With RPBE, we obtain for P substituting for Ni at the Σ7 (321)[-111] symmetric tilt grain boundary in CsCl-type NiAl (1.09 solute atoms per nm²) (remark: not checked against measurements) an E_seg (best site, relative to the matching site in bulk NiAl, negative if bound) of -1.39 eV.